Within DFT-HSE06, an O vacancy with added NH near the interface of amorphous SiO2 on amorphous InGaZnO4 (1.6 Å into the amorphous SiO2 from interface 1) (remark: one site in one model; the passivant doesn't stay bonded at the defect) is found to have a total spin moment in charge state +1 of 1 μB and a largest local magnetic moment by Hirshfeld analysis, on N, charge state +1 of 0.71 μB.